crystal	case	theory	remark	result
amorphous Ga2O3	Ga atom (bonded to 4 O at 1.80 to 1.85 Å) (the higher in coupling of 2 such), defect-free, quenched sample 6	r²SCAN with semicore states	such values missed their lab check; a learned potential made the glass	NQCC C_Q for Ga-71 14.1 MHz
gallium zinc oxide (amorphous, 5 Ga per 1 Zn)	Ga atom (bonded to 4 O; 1.96 Å from the defect) at an O vacancy (charge +2; the missing O was bonded to 2 Ga and 1 Zn; nearest metals Ga at 2.0 Å, Ga at 2.1 Å, Zn at 2.5 Å, Ga at 3.6 Å and Zn at 3.7 Å)	DFT-r2SCAN	such values missed their lab check; a learned potential made the glass; the sign means little, as η is near 1	NQCC C_Q for Ga-71 -24.4 MHz; asymmetry ηQ of the quadrupole coupling tensor 0.98
amorphous indium gallium zinc oxide with an atomic ratio of In:Ga:Zn = 1:2:1	Ga atom (bonded to 4 O; 2.77 Å from the defect) at interstitial H (charge +1; as a hydroxyl; nearest metals Ga at 2.4 Å, Ga at 2.8 Å, Ga at 2.8 Å, Zn at 2.8 Å and Ga at 2.9 Å)	LAK on r²SCAN geometries	such values missed their lab check; a learned potential made the glass; includes a lasting rearrangement of the glass	NQCC C_Q for Ga-71 -6.3 MHz
indium gallium oxide (amorphous, 1 In per 5 Ga)	Ga atom (bonded to 5 O; 3.98 Å from the defect) at an O vacancy (charge +2; the missing O was bonded to 1 In and 2 Ga; nearest metals Ga at 2.2 Å, Ga at 2.4 Å, Ga at 2.8 Å, Ga at 2.8 Å and In at 2.9 Å)	DFT-r2SCAN	such values missed their lab check; a learned potential made the glass	NQCC C_Q for Ga-71 -19.1 MHz; asymmetry ηQ of the quadrupole coupling tensor 0.47
amorphous indium gallium zinc oxide with an atomic ratio of In:Ga:Zn = 2:3:1	Ga atom (bonded to 5 O; 3.98 Å from the defect) at an O vacancy (charge +2; the missing O was bonded to 1 In and 2 Ga; nearest metals Ga at 1.9 Å, Ga at 2.3 Å, In at 2.5 Å, In at 3.0 Å and Ga at 3.2 Å)	HSE06 on r²SCAN geometries	such values missed their lab check; a learned potential made the glass	NQCC C_Q for Ga-71 17.6 MHz
amorphous Ga-Zn oxide (Ga:Zn = 1:2)	Ga atom (with a share of the trapped electrons; neighbours O at 1.83, 1.89 and 1.90 Å; nearest metal Zn at 2.58 Å; 1.59 Å from the defect) at an O vacancy (charge 0; the missing O was bonded to 1 Ga and 2 Zn; nearest metals Zn at 1.3 Å, Ga at 1.6 Å, Zn at 1.7 Å, Zn at 3.4 Å and Ga at 3.5 Å)	HSE06 on r²SCAN geometries	such values missed their lab check; a learned potential made the glass	NQCC C_Q for Ga-71 11.3 MHz; asymmetry ηQ of the quadrupole coupling tensor 0.61
amorphous In-Ga oxide (In:Ga = 2:1)	Ga atom (bonded to 6 O; 3.42 Å from the defect) at an O vacancy (charge 0; the missing O was bonded to 2 In and 2 Ga; nearest metals Ga at 1.6 Å, Ga at 1.7 Å, In at 2.6 Å, In at 2.8 Å and Ga at 3.4 Å)	LAK on r²SCAN geometries	such values missed their lab check; a learned potential made the glass; includes a lasting rearrangement of the glass	NQCC C_Q for Ga-71 7.1 MHz
amorphous Ga-Zn oxide (Ga:Zn = 2:1)	Ga atom (bonded to 4 O; 3.80 Å from the defect) at an O vacancy holding two H (charge +2; as one H on metal and a hydroxyl; the missing O was bonded to 2 Ga and 1 Zn; nearest metals Zn at 1.7 Å, Ga at 1.8 Å, Ga at 3.1 Å, Ga at 3.3 Å and Ga at 3.3 Å)	HSE06 on r²SCAN geometries	such values missed their lab check; a learned potential made the glass; includes a lasting rearrangement of the glass	NQCC C_Q for Ga-71 17.1 MHz
a-InGaZnO4 model prepared by cooling at 3 K/ps	Ga atom (bonded to 6 O; 3.77 Å from the defect) at interstitial H (charge -1; as H on metal; nearest metals In at 1.8 Å, Zn at 2.5 Å, Ga at 2.9 Å, In at 3.1 Å and Ga at 3.1 Å)	DFT-r2SCAN	such values missed their lab check; a learned potential made the glass; usually not the lowest form at this charge; includes a lasting rearrangement of the glass	NQCC C_Q for Ga-71 10.6 MHz; asymmetry ηQ of the quadrupole coupling tensor 0.57
gallium zinc oxide (amorphous, 1 Ga per 1 Zn)	Ga atom (bonded to 4 O; 3.69 Å from the defect) at an O vacancy holding one H (charge +1; as H on metal; the missing O was bonded to 2 Ga and 1 Zn; nearest metals Ga at 1.8 Å, Zn at 2.0 Å, Ga at 2.8 Å, Ga at 3.5 Å and Ga at 3.6 Å)	HSE06 on r²SCAN geometries	such values missed their lab check; a learned potential made the glass; the sign means little, as η is near 1	NQCC C_Q for Ga-71 -10.3 MHz
amorphous indium gallium zinc oxide with an atomic ratio of In:Ga:Zn = 1:3:2	Ga atom (bonded to 5 O; 3.57 Å from the defect) at an O vacancy (charge +2; the missing O was bonded to 3 Ga and 1 Zn; nearest metals Ga at 2.1 Å, Ga at 2.3 Å, Ga at 2.3 Å, Zn at 2.4 Å and Ga at 3.0 Å)	HSE06 on r²SCAN geometries	such values missed their lab check; a learned potential made the glass	NQCC C_Q for Ga-71 -5.5 MHz
amorphous In-Ga oxide (In:Ga = 1:2)	Ga atom (bonded to 5 O; 3.01 Å from the defect) at interstitial H (charge -1; as H on metal; nearest metals In at 1.8 Å, In at 1.9 Å, Ga at 2.6 Å, Ga at 3.0 Å and Ga at 3.1 Å)	DFT-r2SCAN	such values missed their lab check; a learned potential made the glass; usually not the lowest form at this charge; includes a lasting rearrangement of the glass	NQCC C_Q for Ga-71 7.4 MHz; asymmetry ηQ of the quadrupole coupling tensor 0.69
amorphous indium gallium zinc oxide with an atomic ratio of In:Ga:Zn = 1:4:1	Ga atom (bonded to 4 O at 1.82 to 1.86 Å) (the 3rd highest in coupling of 3 such), defect-free, quenched sample 3	LAK on r²SCAN geometries	such values missed their lab check; a learned potential made the glass	NQCC C_Q for Ga-71 -7.7 MHz
amorphous indium gallium zinc oxide with an atomic ratio of In:Ga:Zn = 2:1:1	Ga atom (bonded to 5 O; 3.35 Å from the defect) at an O vacancy with one H 2.6 Å away (charge -1; as H on metal; the missing O was bonded to 3 In; the metals nearest to the vacant site are In at 1.7 Å, In at 1.8 Å, In at 2.3 Å, In at 3.1 Å and Ga at 3.4 Å)	DFT-r2SCAN	such values missed their lab check; a learned potential made the glass; it may ionize in a larger cell; metals trap two of the electrons, and in HSE06 such forms are almost never as stable as charge +1; the sign means little, as η is near 1	NQCC C_Q for Ga-71 17.3 MHz; asymmetry ηQ of the quadrupole coupling tensor 0.92